Calculated properties

Ca$_2$ZnCrN$_4$ [Pmn2$_1$, orthorhombic] | r²SCAN shifted to the HSE06 gap | n(0): 2.63 | clamped-ion dielectric permittivity ε(∞): 6.90 | n(589 nm): 2.98 | double refraction at long wavelengths: 0.197 | birefringence value (Δn) at λ = 589 nm: 0.492 | photon energy hν at the 1 per micron onset of direct absorption: 2.18 eV
Cs$_3$Tl$_3$PbCl$_8$ [R$\bar{3}$m, rhombohedral] | r²SCAN+rVV10 shifted to the HSE06 gap | n(0): 1.78 | clamped-ion dielectric permittivity ε(∞): 3.17 | n(589 nm): 1.82 | double refraction at long wavelengths: 0.010 | birefringence value (Δn) at λ = 589 nm: 0.012 | Abbe value: 26
GdOS [Cmce, orthorhombic] | r²SCAN shifted to the HSE06 gap | n(0): 2.33 | clamped-ion dielectric permittivity ε(∞): 5.45 | n(589 nm): 2.42 | double refraction at long wavelengths: 0.272 | birefringence value (Δn) at λ = 589 nm: 0.319 | photon energy hν at the 1 per micron onset of direct absorption: 3.21 eV
CsNaCeO$_3$ [P2$_1$/m, monoclinic] | r²SCAN shifted to the HSE06 gap | n(0): 1.81 | clamped-ion dielectric permittivity ε(∞): 3.29 | n(589 nm): 1.86 | double refraction at long wavelengths: 0.126 | birefringence value (Δn) at λ = 589 nm: 0.143 | Abbe value: 25
KCoHfSe$_3$ [P2$_1$/m, monoclinic] | r²SCAN shifted to the HSE06 gap | n(0): 2.75 | clamped-ion dielectric permittivity ε(∞): 7.57 | n(589 nm): 2.99 | double refraction at long wavelengths: 0.556 | birefringence value (Δn) at λ = 589 nm: 0.643 | photon energy hν at the 1 per micron onset of direct absorption: 1.27 eV
quadruple perovskite YCu$_3$Co$_4$O$_{12}$ | r²SCAN+U shifted to the HSE06 gap | n(0): 2.76 | clamped-ion dielectric permittivity ε(∞): 7.62 | n(589 nm): 3.12 | photon energy hν at the 1 per micron onset of direct absorption: 2.25 eV | calculated absorption onset energy minus bandgap: 0.05 eV | photon energy hν at the 10 per micron onset of direct absorption: 2.69 eV
ordered CuIn$_{0.5}$Ga$_{0.5}$Se$_2$ [I$\bar{4}$, tetragonal] | r²SCAN shifted to the HSE06 gap | n(0): 2.93 | clamped-ion dielectric permittivity ε(∞): 8.58 | n(589 nm): 3.18 | double refraction at long wavelengths: 0.032 | birefringence value (Δn) at λ = 589 nm: 0.049 | photon energy hν at the 1 per micron onset of direct absorption: 1.11 eV
FrZnCrF6 [Imma] | r²SCAN+U shifted to the HSE06 gap | n(0): 1.54 | clamped-ion dielectric permittivity ε(∞): 2.38 | n(589 nm): 1.55 | double refraction at long wavelengths: 0.018 | birefringence value (Δn) at λ = 589 nm: 0.019 | Abbe value: 72
RbSiH$_3$ [P2$_1$/m, monoclinic] | r²SCAN shifted to the HSE06 gap | n(0): 1.87 | clamped-ion dielectric permittivity ε(∞): 3.48 | n(589 nm): 1.98 | double refraction at long wavelengths: 0.044 | birefringence value (Δn) at λ = 589 nm: 0.085 | Abbe value: 8.7
ZnAl$_2$Se$_4$ [I$\bar{4}$, tetragonal] | r²SCAN shifted to the HSE06 gap | n(0): 2.38 | clamped-ion dielectric permittivity ε(∞): 5.65 | n(589 nm): 2.50 | double refraction at long wavelengths: 0.002 | birefringence value (Δn) at λ = 589 nm: 0.005 | Abbe value: 16
Li4CdO3 [R-3m] | r²SCAN shifted to the HSE06 gap | n(0): 1.81 | clamped-ion dielectric permittivity ε(∞): 3.27 | n(589 nm): 1.84 | double refraction at long wavelengths: 0.023 | birefringence value (Δn) at λ = 589 nm: 0.026 | Abbe value: 32
CoAuO$_2$ [R$\bar{3}$m, rhombohedral] | r²SCAN+U shifted to the HSE06 gap | n(0): 3.26 | clamped-ion dielectric permittivity ε(∞): 10.6 | n(589 nm): 4.17 | double refraction at long wavelengths: 0.466 | birefringence value (Δn) at λ = 589 nm: 1.082 | photon energy hν at the 1 per micron onset of direct absorption: 2.36 eV